Q: What does DFT-r2SCAN give for a (010)-oriented PdSnZr surface [Pnma] (4.5-Å-thick slab)?
A: The electron work function is 4.45 eV.

Q: What does DFT-r2SCAN give for a (100)-oriented Ge2Ni2Sm surface [I4/mmm] (4.1-Å-thick slab)?
A: The electron work function is 3.94 eV.

Q: What does DFT-HSE06 give for the (100) surface of SrMg2Ir2 [I4/mmm] (6.5 Å film)?
A: The electron work function is 3.96 eV.

Task: estimate the BEEF-vdW result for a (110)-oriented Hf2MoPtSi2 surface [Pmn2_1] (9.7-Å-thick slab).
Answer: electron work function 4.40 eV

Q: What does DFT (LDA) give for the (101) surface of Ti4IrRh [P4/mmm] (11.6 Å film)?
A: The electron work function is 3.56 eV.

Q: What does DFT-r2SCAN give for a (100)-oriented Cl3CuRb surface [I4/mmm] (10.2-Å-thick slab) (remark: doubtful: the k-mesh, or the interpolation on it, may be too coarse)?
A: The electron work function is 6.28 eV.

Q: What does DFT-HSE06 give for a (10-10)-oriented Ga2RuSc4Zn surface [R-3m] (4.0-Å-thick slab)?
A: The electron work function is 3.43 eV.

Task: estimate the DFT-PBEsol result for a (100)-oriented Rh2SrZn2 surface [I4/mmm] (6.4-Å-thick slab).
Answer: electron work function 4.08 eV